Computed values

1. BaRh<sub>2</sub>Zn(11-20) surface (R3m, rhombohedral), t<sub>film</sub> = 4.4 Å: r2SCAN density of states within about 0.2 eV of the Fermi energy 0.786 states/eV per atom
2. YHg<sub>3</sub>(10-10) surface (P6<sub>3</sub>/mmc, hexagonal), t<sub>film</sub> = 11.3 Å: HSE06 density of states within about 0.2 eV of the Fermi energy 0.556 states/eV per atom
3. ZrNbCAs(11-20) surface (P-3m1, trigonal), t<sub>film</sub> = 8.4 Å: HSE06 density of states within about 0.2 eV of the Fermi energy 0.197 states/eV per atom
4. Pd<sub>2</sub>Zn<sub>5</sub>(100) surface (P4/mbm, tetragonal), t<sub>film</sub> = 13.1 Å: OFR2 density of states within about 0.2 eV of the Fermi energy 0.376 states/eV per atom
5. ScAu<sub>2</sub>Zn(110) surface (Fm-3m, cubic), t<sub>film</sub> = 9.2 Å: HSE06 (remark: doubtful) density of states within about 0.2 eV of the Fermi energy 0.432 states/eV per atom
6. Ag<sub>8</sub>Al(001) surface (I4/mmm, tetragonal), t<sub>film</sub> = 8.1 Å: HSE06 (remark: doubtful: the k-mesh, or the interpolation on it, may be too coarse) density of states within about 0.2 eV of the Fermi energy 0.285 states/eV per atom
7. Fe<sub>3</sub>Co<sub>2</sub>Ni(11-20) surface (P3m1, trigonal), t<sub>film</sub> = 7.3 Å: HISS (remark: not the ground state; doubtful: the cells may be in different spin or electronic states, so their differences needn't come from the stated change) density of states within about 0.2 eV of the Fermi energy 0.185 states/eV per atom, spin polarization P close to the Fermi level 20.07 %
8. Ag4Al3 (I4/mmm), (001) surface, 13.9 Å film: TM density of states within about 0.2 eV of the Fermi energy 0.467 states/eV per atom